Simulation summary

trigonal ordered In0.5Ga0.5P0.5As0.5 in P3m1, (11-20) facet, 4.1 Å thick layer / DFT-PBE / electron affinity 3.68 eV
monoclinic Ag3LiCl4 in C2/m, (100) facet, 12.8 Å thick layer / PET-OMat-S+D3(BJ) (machine-learned potential) / surface energy σ 0.49 J/m2